[BLYP] (001)-oriented NaCl-type tin selenide surface, 12.0 Å film (remark: doubtful: it includes the strain energy of another functional's geometry): surface energy γ = 0.0 J m⁻²
[DFT-LDA] (001)-oriented tetragonal W2Mo surface (I4/mmm), 9.4 Å film (remark: doubtful: it includes the strain energy of another functional's geometry): surface energy γ = 4.4 J m⁻²
[r2SCAN meta-GGA] L12 TiPt3 (Pm-3m), (111) surface, 11.3 Å film: surface energy γ = 1.9 J m⁻²
[DFT (PBE)] ZnGeN2 (R3m), (11-20) surface, 8.1 Å film: surface energy γ = 1.1 J m⁻²
[PET-OMat-S (machine-learned potential)] (11-20)-oriented trigonal Pt3NiAl6 surface (P3m1), 6.2 Å film: surface energy γ = 1.4 J m⁻²
[DFT (PBEsol)] (100)-oriented monoclinic WMoIn2As2 surface (C2/m), 9.3 Å film: surface energy γ = 0.5 J m⁻²
[DFT (PBEsol)] (100)-oriented tetragonal CeFeSi surface (P4/nmm), 4.0 Å film: surface energy γ = 1.5 J m⁻²
[PET-OMat-S (machine-learned potential)] TiNb2N3 (Cmcm), (010) surface, 22.9 Å film: surface energy γ = 1.8 J m⁻²